{"compound": "Ti2ZnN", "space_group": "P63/mmc", "system": "+3.38% shear strain between [0001] and [11-20]", "method": "DFT-LDA", "calculated band gap [eV]": 0.00}
{"compound": "NiIr2Cu5", "space_group": "No. 47", "method": "DFT (r2SCAN)", "density of electronic states g(E) within roughly 0.2 eV on either side of the Fermi level [states/eV per atom]": 0.919}